First-principles data

| Compound | Case | Theory | Remark | Quadrupole coupling C_Q of ¹⁷O [MHz] |
|---|---|---|---|---|
| amorphous InGaZnO4 (cooled at 270 K/ps) | O atom (bonded to 1 In, 1 Ga and 2 Zn; 2.74 Å from the defect) at interstitial H (charge +1; as a hydroxyl; nearest metals In at 2.4 Å, In at 2.6 Å, Zn at 2.8 Å, Zn at 2.8 Å and Ga at 2.8 Å) | HSE06 on r2SCAN geometries | such values missed their lab check; a learned potential made the glass | -2.51 |